Compound, Space group, Theory, Remark, Formation enthalpy [eV/atom]
CaIrSn3, No. 107, r2SCAN+SOC, -, -0.41
Sn2PbSi5, Cmm2, PET-OMAD-S (machine-learned potential), -, 0.21
In3Al3As2N3Sb, Cm, r²SCAN, -, -0.31
Zr2InN, No. 160, vdW-DF3-opt2, -, -1.21
AgAlTe2, P-4m2, PET-OMAD-S (machine-learned potential), -, -0.26
La3As2S, Immm, SevenNet-0 (machine-learned potential), -, -1.80
SrAgSb, No. 194, PBEsol, -, -0.76
ZnAg6Al, P-6m2, PBEsol, -, -0.07
GaAl4N2Sb3, No. 119, PBEsol, -, -0.18
CaCdPH, No. 166, r²SCAN, -, -0.71
HfTa5N6, No. 187, PBEsol, -, -1.34
Na4Ba3SrAs4, No. 215, HSE06, -, -0.96
MgAuF4, No. 14, HSE06, -, -2.12
Hf4AuSiC2, No. 187, HSE06, -, -0.81
GeSi2, I41/amd, HSE06, doubtful: it includes the strain energy of another functional's geometry, 0.01
barium hexafluoroplumbate(IV) (BaPbF6), No. 148, BLYP, doubtful: it includes the strain energy of another functional's geometry, -2.76